When In3GaBi4 in P-43m is calculated with DFT-PBEsol, the density of states within about 0.2 eV of the Fermi level is 0.129 states/eV per atom.
When unstrained BaTiO3 (P4mm) is measured, the smallest direct gap is 3.05 eV (298 K, optical absorption). When rhombohedral barium metatitanate in #160 (-0.5% [0001] uniaxial strain) is calculated with GW (G0W0 from PBE), the theoretical smallest direct gap is 4.677 eV.